DFT (r2SCAN) predicts that monoclinic Mg2PdH4 (magnesium palladium hydride) in C2/c has a heat of formation of -0.29 eV atom⁻¹.
DFT (r2SCAN) gives orthorhombic Ca-Mg-Rh compound CaMg2Rh in Pnma a heat of formation of -0.39 eV atom⁻¹.
r2SCAN+U gives orthorhombic CuZnVO4 (copper zinc vanadium oxide) in Imma a heat of formation of -1.76 eV atom⁻¹.
DFT (r2SCAN) predicts that cubic Nb7VC8 (niobium vanadium carbide) in Fm-3m has a heat of formation of -0.60 eV atom⁻¹.